First-principles data

Task: estimate the PBE0-D3(BJ) result for the gas-phase reaction IrF2 → IrF + F.
Answer: Ir-F bond distance to the departing ligand in the reactant complex 1.836 Å, total Wiberg-Mayer bond index to the leaving ligand 0.74, relaxed force constant of the bond that breaks 498 N/m, QTAIM charge of the leaving ligand in the reactant -0.60 e and vertical electronic dissociation energy (unrelaxed fragments) 504 kJ mol⁻¹